Calculated properties

gaseous VBr2, name: vanadium dibromide | ωB97X-D3(BJ) | centre-to-ligand V–Br distance: 2.352 Å | Br-V-Br bond angle: 180 degrees